Calculated properties

We ran r²SCAN on tetragonal La6AgAu (I4/mmm) and found that its bare plasma frequency ωpl is 2.81 eV, its rms electron group velocity at EF is 3.27 ×10⁵ m/s, its ρλ is 22.4 ×10⁻¹⁶ Ω m², its plasma frequency along the direction where it is lowest is 1.10 eV, its largest principal plasma frequency is 3.35 eV and its ρ0λ along the best axis is 16.1 ×10⁻¹⁶ Ω m².
We ran r²SCAN on orthorhombic TmNiGa2 (Cmcm) and found that its bare plasma frequency ωpl is 4.12 eV, its rms electron group velocity at EF is 5.45 ×10⁵ m/s, its ρλ is 16.7 ×10⁻¹⁶ Ω m², its plasma frequency along the direction where it is lowest is 3.37 eV, its largest principal plasma frequency is 4.93 eV and its ρ0λ along the best axis is 11.8 ×10⁻¹⁶ Ω m².
When tetragonal Ca2Ag4InAl3 (P-4m2) is calculated with r²SCAN, the bare plasma frequency ωpl is 5.60 eV, the rms electron group velocity at EF is 7.79 ×10⁵ m/s, the ρλ is 12.8 ×10⁻¹⁶ Ω m², the plasma frequency along the direction where it is lowest is 4.12 eV, the largest principal plasma frequency is 6.22 eV and the ρ0λ along the best axis is 10.4 ×10⁻¹⁶ Ω m².
When Mo3Mn3Si2 (R32) is calculated with r²SCAN, the bare plasma frequency ωpl is 2.58 eV, the rms electron group velocity at EF is 2.48 ×10⁵ m/s, the ρλ is 19.4 ×10⁻¹⁶ Ω m², the plasma frequency along the direction where it is lowest is 2.58 eV, the largest principal plasma frequency is 2.59 eV and the ρ0λ along the best axis is 19.0 ×10⁻¹⁶ Ω m².
We ran r²SCAN on tetragonal La2MgNi2 (P4/mbm) and found that its bare plasma frequency ωpl is 3.27 eV, its rms electron group velocity at EF is 3.68 ×10⁵ m/s, its ρλ is 17.7 ×10⁻¹⁶ Ω m², its plasma frequency along the direction where it is lowest is 3.08 eV, its largest principal plasma frequency is 3.63 eV and its ρ0λ along the best axis is 13.9 ×10⁻¹⁶ Ω m².
When orthorhombic CaZn6 (Pnma) is calculated with r²SCAN, the bare plasma frequency ωpl is 3.59 eV, the rms electron group velocity at EF is 6.07 ×10⁵ m/s, the ρλ is 25.0 ×10⁻¹⁶ Ω m², the plasma frequency along the direction where it is lowest is 2.83 eV, the largest principal plasma frequency is 3.98 eV and the ρ0λ along the best axis is 20.8 ×10⁻¹⁶ Ω m².
When orthorhombic La2Co2In (Cmmm) is calculated with r²SCAN, the bare plasma frequency ωpl is 2.79 eV, the rms electron group velocity at EF is 4.01 ×10⁵ m/s, the ρλ is 27.1 ×10⁻¹⁶ Ω m², the plasma frequency along the direction where it is lowest is 1.81 eV, the largest principal plasma frequency is 3.34 eV and the ρ0λ along the best axis is 19.4 ×10⁻¹⁶ Ω m².
We ran r²SCAN on tetragonal Y3Ru2Rh (P4/mmm) and found that its bare plasma frequency ωpl is 5.66 eV, its rms electron group velocity at EF is 6.94 ×10⁵ m/s, its ρλ is 11.2 ×10⁻¹⁶ Ω m², its plasma frequency along the direction where it is lowest is 5.48 eV, its largest principal plasma frequency is 5.75 eV and its ρ0λ along the best axis is 10.4 ×10⁻¹⁶ Ω m².
When monoclinic Sr3AuI3 (P2_1/m) is calculated with r²SCAN+rVV10, the bare plasma frequency ωpl is 0.55 eV, the rms electron group velocity at EF is 2.27 ×10⁵ m/s, the ρλ is 436 ×10⁻¹⁶ Ω m², the plasma frequency along the direction where it is lowest is 0.23 eV, the largest principal plasma frequency is 0.89 eV and the ρ0λ along the best axis is 188 ×10⁻¹⁶ Ω m².
When Ta6CrGa2 (P-62m) is calculated with r²SCAN, the bare plasma frequency ωpl is 3.86 eV, the rms electron group velocity at EF is 3.58 ×10⁵ m/s, the ρλ is 12.5 ×10⁻¹⁶ Ω m², the plasma frequency along the direction where it is lowest is 2.43 eV, the largest principal plasma frequency is 5.73 eV and the ρ0λ along the best axis is 6.07 ×10⁻¹⁶ Ω m².
When orthorhombic TaFeSi (Pnma) is calculated with r²SCAN, the bare plasma frequency ωpl is 2.44 eV, the rms electron group velocity at EF is 2.30 ×10⁵ m/s, the ρλ is 20.5 ×10⁻¹⁶ Ω m², the plasma frequency along the direction where it is lowest is 2.14 eV, the largest principal plasma frequency is 2.59 eV and the ρ0λ along the best axis is 18.1 ×10⁻¹⁶ Ω m².
We ran r²SCAN on monoclinic Ba8NiPdAu2 (P2/m) and found that its bare plasma frequency ωpl is 2.01 eV, its rms electron group velocity at EF is 3.63 ×10⁵ m/s, its ρλ is 45.5 ×10⁻¹⁶ Ω m², its plasma frequency along the direction where it is lowest is 1.96 eV, its largest principal plasma frequency is 2.08 eV and its ρ0λ along the best axis is 42.9 ×10⁻¹⁶ Ω m².